Simulation summary

Crystal, Space group, Theory, Result
NASICON-type TlTi2P3O12, -, r²SCAN, P 3p orbital occupancy per atom 1.0; VBM-referenced center of mass of the occupied P 3p partial DOS -5.35 eV; O 2p orbital occupancy per atom 5.0; VBM-referenced center of mass of the occupied O 2p partial DOS -3.01 eV
hexagonal ordered NiIn0.5Ga0.5, "P6_3/mmc, hexagonal", r²SCAN, average Bader volume per Ni atom 13.2 Å³; average Bader volume per In atom 16.9 Å³; average Bader volume per Ga atom 13.7 Å³
monoclinic Bi2Cd, "C2/m, monoclinic", r2SCAN+rVV10, energy width ΔE of the hyperbolic window 0.00 eV; ⟨ε2^inter⟩ (800–2500 nm) 69
Na2InSn2Cl7, Imm2, r2SCAN+rVV10, VB1–VB2 splitting 0.16 eV
Ra3PuSe7, Imm2, r2SCAN+rVV10 shifted to the HSE06 gap, long-wavelength index of refraction 2.59; clamped-ion dielectric permittivity ε(∞) 6.72; n(589 nm) 2.43; long-wavelength birefringence 0.130; birefringence at a wavelength of 589 nm 0.515; optical absorption edge at 1 μm⁻¹ (direct transitions only) 1.53 eV
tetragonal PtRhCoFe, "I-4m2, tetragonal", r²SCAN, Vzz at the Rh nucleus 2.83 ×10²¹ V/m²; ηQ(Rh) 0.00
FeTaO4, Pnc2, r2SCAN+U, second-order elastic constant C44 84.7 GPa; second-order elastic constant C55 79.3 GPa; second-order elastic constant C66 109 GPa
orthorhombic Ga4Au4La3, "Immm, orthorhombic", r²SCAN, reflectance at 450 nm 45 %; reflectance at 550 nm 51 %; reflectance at 633 nm 52 %; reflectance at 650 nm 53 %